Ti2AlN (P63/mmc) | DFT-PBEsol | volume per atom 13 A^3/atom
Al6GaSb3As4 (R3m) | rVV10 | volume per atom 27 A^3/atom
ε-InSe (P-6m2), at 2 GPa | r2SCAN+D3(BJ) | volume per atom 28 A^3/atom
half-Heusler TiIrAs (F-43m), -0.5% biaxial strain in the (001) plane | PET-OMAD-S+D3(BJ) (machine-learned potential) | volume per atom 16 A^3/atom